Calculated properties

crystal	symmetry	functional	remark	excess enthalpy over a mechanical mixture of R-3 Na3ScCl6 and R-3 Ag3ScCl6 [meV/atom]
Na2AgScCl6	R-3, rhombohedral	HSE06 hybrid DFT	doubtful: it includes the strain energy of another functional's geometry	4.124